{"formula": "m-zirconia", "case": "carbon dopant on an oxygen site adjacent to a gallium dopant on a zirconium site, net charge +3, at the O lattice position having 3 Zr atoms 2.05 to 2.16 Å away", "xc": "r2SCAN", "remark": "such values missed their lab check", "initial-state O 1s binding-energy shift from the perfect crystal (one atom 3.1 Å from the defect's centre) [eV]": 0.85, "initial-state O 1s binding-energy shift from the perfect crystal (one atom 3.4 Å from the defect's centre) [eV]": 0.53, "initial-state O 1s binding-energy shift from the perfect crystal (one atom 3.8 Å from the defect's centre) [eV]": 0.55, "initial-state O 1s binding-energy shift from the perfect crystal (one atom 3.9 Å from the defect's centre) [eV]": 0.64, "initial-state O 1s binding-energy shift from the perfect crystal (one atom 4.0 Å from the defect's centre) [eV]": 0.46, "initial-state O 1s binding-energy shift from the perfect crystal (one atom 4.2 Å from the defect's centre) [eV]": 0.81}
{"formula": "ZrSi2", "sg": "Cmcm", "case": "randomly placed interstitial O atoms, 5.9 per 100 lattice sites", "xc": "r2SCAN on PBEsol geometries", "density of states at the Fermi level [states/(eV atom)]": 0.23}
{"formula": "bare GaN(10-10)", "case": "Si atom (in H7NSi3; bonded to 2 H and N, and to N of the surface; one of 2 alike) of reacted trisilylamine (split into H7NSi3 (on N) and 2 × H (on Ga)), coverage 1.01 per nm²", "xc": "r2SCAN+rVV10", "remark": "other products may be lower", "shortest bond length Si-H [Å]": 1.47, "longest bond length Si-H [Å]": 1.56, "bond length Si-N [Å]": 1.72, "bond length Si-N (to the surface) [Å]": 1.72, "height above the adsorbate-free surface's top heavy atom [Å]": 1.6}
{"formula": "cubic indium oxide", "case": "magnesium dopant on an indium site adjacent to a tin dopant on an indium site, charge +1, spin 1/2, on the In site with 6 O at a mean 2.18 Å and the In site with 6 O at a mean 2.19 Å, about C1 symmetry, nucleus: Sn with 6 O at 2.06 to 2.10 Å, part of the defect, 5.13 Å from the atom with the most spin", "xc": "HSE06", "net spin on the atom (in its Voronoi cell) [electrons]": 0.000}
{"formula": "a rearranged form of fluorinated hexagonal La2O3(0001), with F, after adsorbing 1.7 HF per nm²", "case": "1.20 nm² cell", "xc": "r2SCAN+rVV10", "remark": "a rebuilt layer, which a real surface needn't reach", "mean Bader charge before the modification (surface La bonded to 1 F of the added atoms) [e]": 2.20, "mean Bader charge after the modification (surface La bonded to 1 F of the added atoms) [e]": 2.23, "mean length of the intact back bonds to F, O before the modification (surface La bonded to 1 F of the added atoms) [Å]": 2.450, "mean length of the intact back bonds to F, O after the modification (surface La bonded to 1 F of the added atoms) [Å]": 2.446}
{"formula": "α-cristobalite SiO2(101) slab with single (Q3) silanols at a coverage of 4.9 nm⁻²", "case": "O atom (in C7H17HfN2O2; bonded to C and Hf; one of 2 alike) of the adsorbed product of the step O-Hf(NEtMe)3* + HCOOH → O-Hf(NEtMe)2(O2CH)* + HNEtMe (earlier: Hf(NEtMe)4 binds at O-H and loses NEtMe as HNEtMe), areal coverage of 0.61 per square nanometer", "xc": "r2SCAN ΔSCF on r2SCAN+rVV10 geometries", "remark": "not checked against measurements; the product may have lower forms; less sure, as electrons probably drifted into a level that the hole pulls down", "core-level O 1s binding-energy shift (relative to O bonded to C in gaseous HCOOH) [eV]": -0.41, "final-state (screening) part of the O 1s shift (relative to O bonded to C in gaseous HCOOH) [eV]": -1.57}
{"formula": "amorphous ternary oxide containing indium and zinc in a mole ratio of 1 to 1", "case": "Zn atom (neighbours O at 1.98, 1.99 and 2.08 Å; H at 1.62 Å; nearest metal Zn at 2.73 Å; 1.62 Å from the defect) at an O vacancy holding two H (charge 0; as two H on metals; the missing O was bonded to 2 In and 2 Zn; nearest metals Zn at 2.0 Å, In at 2.1 Å, Zn at 2.5 Å, In at 2.7 Å and In at 3.4 Å)", "xc": "LAK ΔSCF on r2SCAN geometries", "remark": "not checked against measurements; a learned potential made the glass; the structure isn't a minimum in HSE06", "core-level Zn 2p binding-energy shift (relative to its element's mean in the defect-free film) [eV]": 0.16}
{"formula": "HF cleavage of the Si-O bond of Si(C2H5)(CH3)2-OSiH3, a cluster model of a silylated oxide or low-k film, in water", "case": "microsolvated by 3 extra waters, 1 mol/L etchant, associative route, not the most favorable path found", "xc": "PBE0-D3(BJ)/SMD//B3LYP-D4", "remark": "this method missed its lab check", "Gibbs energy barrier at 25 °C (largest rise from the reactants or any minimum reached first) [kJ/mol]": 116.2}